Within PBEsol, ordered PtGe0.5Si0.5 (Pmn21) is found to have an energy of formation of -0.61 eV/atom.
MgO6Si2Zn (I222) was studied in SevenNet-0 (machine-learned potential), where its energy of formation equals -2.55 eV/atom.
NiPtSi2 (P4mm) was studied in LDA, where its energy of formation equals -0.56 eV/atom.
Within PBE, Cd2Cs2SeTe5Y2 (Amm2) is found to have an energy of formation of -1.15 eV/atom.
titanium orthosilicate (C2) was studied in PBE, where its energy of formation equals -2.84 eV/atom.
O4RuTa (Pmmm) was studied in LAK (remark: doubtful: it includes the strain energy of another functional's geometry), where its energy of formation equals -2.25 eV/atom.
In experiments on HfO2 (phase not stated), the formation enthalpy is -3.919 eV/atom (298 K). rutile HfO2 (P42/mnm) was studied in LDA, where its energy of formation equals -3.97 eV/atom.
AlAs2B (C2/m) was studied in LDA (remark: doubtful: it includes the strain energy of another functional's geometry), where its energy of formation equals 0.03 eV/atom.